DFT results

the reaction Ir(chd)* → Ir* + chd* on Ir(211), chd: 1,3-cyclohexadiene; rev-vdW-DF2 (remark: the barrier may be far too high, as the path may not begin at the reactant's lowest pose; DFT didn't follow the whole path); Ir-C separation at the saddle point for the dissociating bond: 2.13 Å; transition-state imaginary-mode wavenumber with immobile slab atoms, sign dropped: 51 cm-1; q_ads(TS), net Bader charge: 0.19 e; zero-point energy contribution to the forward activation barrier: 0.02 eV